With CCSD(T)//ωB97X-D3(BJ), we obtain for the gas-phase dissociative electron attachment e⁻ + SiH(NCO) → SiH + NCO⁻ (remark: not checked against measurements) a reaction threshold energy from thermochemistry at 0 K of 1.12 eV.
With r2SCAN-D4//ωB97X-D3(BJ), we obtain for the gas-phase ion-pair formation e⁻ + 4-MeOC6H4NH2 → C7H8NO⁺ (SMILES COc1ccc([NH])cc1) + H⁻ + e⁻ (parent molecule: 4-methoxyaniline) (remark: not checked against measurements) a reaction threshold energy from thermochemistry at 0 K of 10.03 eV.
Calculations on the gas-phase dissociative electron attachment e⁻ + W(vinyl)Cl5 → WCl5⁻ + C2H3 with r2SCAN-D4//ωB97X-D3(BJ) (remark: not checked against measurements) yield a reaction threshold energy from thermochemistry at 0 K of -1.65 eV.
Calculations on the gas-phase dissociative ionization e⁻ + PHEt → PH⁺ + C2H5 + 2 e⁻ with ωB97M-V//ωB97X-D3(BJ) (remark: not checked against measurements) yield a reaction threshold energy from thermochemistry at 0 K of 12.76 eV.
With ωB97M-V//ωB97X-D3(BJ), we obtain for the gas-phase dissociative ionization e⁻ + Ru(CO)3(thf) → Ru(CO)2(thf)⁺ + CO + 2 e⁻ (thf: tetrahydrofuran) (remark: not checked against measurements; far from the other functionals) a reaction threshold energy from thermochemistry at 0 K of 7.70 eV.
With r2SCAN-D4//ωB97X-D3(BJ), we obtain for the gas-phase dissociative electron attachment e⁻ + SbH2(iPr) → SbH2⁻ + iPr (remark: not checked against measurements) a reaction threshold energy from thermochemistry at 0 K of 0.59 eV.
Calculations on the gas-phase dissociative electron attachment e⁻ + Ir(C5Me5)(cod) → Ir(cod) + C5Me5⁻ (cod: 1,5-cyclooctadiene) with PBE0-D3(BJ)//ωB97X-D3(BJ) (remark: not checked against measurements) yield a reaction threshold energy from thermochemistry at 0 K of 3.79 eV.
With CCSD(T)//ωB97X-D3(BJ), we obtain for the gas-phase dissociative electron attachment e⁻ + InH(NEt2) → InH⁻ + NEt2 (remark: not checked against measurements) a reaction threshold energy from thermochemistry at 0 K of 0.81 eV.
Calculations on the dipolar dissociation (DD) channel e + IrS₃ → S⁻ + [IrS₂]⁺ + e (gas phase, rearranged cation) with ωB97M-V//ωB97X-D3(BJ) (remark: not checked against measurements; unsure, as CCSD(T) disagrees; spin-contaminated; a ground state's spin is unsure) yield a reaction threshold energy from thermochemistry at 0 K of 10.01 eV.
Calculations on the gas-phase dissociative electron attachment e⁻ + SiHCl2 → SiHCl + Cl⁻ with PBE0-D3(BJ)//ωB97X-D3(BJ) (remark: not checked against measurements) yield a reaction threshold energy from thermochemistry at 0 K of 0.01 eV.
With PBE0-D3(BJ)//ωB97X-D3(BJ), we obtain for the gas-phase ion-pair formation e⁻ + Pd(allyl)(OH) → Pd(OH)⁻ + allyl⁺ + e⁻ (remark: not checked against measurements) a reaction threshold energy from thermochemistry at 0 K of 9.63 eV.
With CCSD(T)//ωB97X-D3(BJ), we obtain for the gas-phase dissociative ionization e⁻ + MoCl(NCMe) → Mo(NCMe)⁺ (rearranged) + Cl + 2 e⁻ (NCMe: acetonitrile) (remark: not checked against measurements; a ground state's spin is unsure) a reaction threshold energy from thermochemistry at 0 K of 10.12 eV.